- HfOS (#198): DFT-PBE VRH shear modulus G 57.77 GPa, E<sub>VRH</sub> 152.1 GPa, elastic tensor component C<sub>11</sub> 214.6 GPa, elastic tensor component C<sub>12</sub> 99.39 GPa, elastic tensor component C<sub>44</sub> 57.86 GPa
- Nb<sub>2</sub>Ta<sub>2</sub>HfC<sub>5</sub> (#8): PET-OMAD-S (machine-learned potential) VRH shear modulus G 151.4 GPa, E<sub>VRH</sub> 384.7 GPa